Simulation summary

- rhombohedral TiSiC$_{2}$ (R3m), neutral Ti self-interstitial, 28 atoms/cell: DFT-PBE calculated widest gap near the Fermi level 0.327 eV, calculated gap between filled and empty levels 0.000 eV
- W6C5 (C2/m), (110) surface, 4.4 Å film: DFT-PBEsol work function 4.35 eV
- hexagonal MoSeTe (P$\bar{6}$m2), neutral F interstitial, 24-atom cell, μ$_{i}$ = μ$_{i}$(pure element): rev-vdW-DF2 formation energy -0.57 eV
- Al6O (R-3m), F substituting for O, 1 in 4: DFT-PBEsol substitution energy 1.48 eV
- monoclinic Ga$_{4}$Al$_{2}$SbPAs$_{4}$ (C2): DFT-PBE electron effective mass 0.07 m_e
- cubic CaSr$_{3}$(111) (Pm$\bar{3}$m), film 3.4 angstroms in thickness: DFT-PBE surface energy 0.38 J/m2
- trigonal SnSiC$_{2}$(11$\bar{2}$0) (P3m1), film 8.4 angstroms in thickness: HSE06@PBE calculated band gap 1.01 eV
- rhombohedral Pt$_{3}$Se$_{4}$S$_{2}$ (R3), isolated sheet, thickness 1 layer: PBE+D3(BJ) mean distance to the nearest neighbour 2.456 Å, height between the outermost atoms 2.705 Å, lattice constant a 6.315 Å
- monoclinic Sn$_{2}$GeSi$_{3}$N$_{8}$ (Pm): AM05 calculated widest gap near the Fermi level 2.105 eV, calculated gap between filled and empty levels 2.105 eV
- anti-CdI2-type dititanium oxide: DFT (LDA) density of states within about 0.2 eV of the Fermi level 0.370 states/eV per atom, mean Fermi velocity 3.670 10⁵ m/s
- In4Sb3As (P-43m): DFT-PBE lattice constant a 6.527 Å, density 5.371 g/cm³, mean distance to the nearest neighbour 2.779 Å, mean distance from Sb to its 4 nearest neighbours 2.860 Å
- MnP-type nickel germanide(001), film 8.6 angstroms in thickness: optB88-vdW density of states within about 0.2 eV of the Fermi level 0.499 states/eV per atom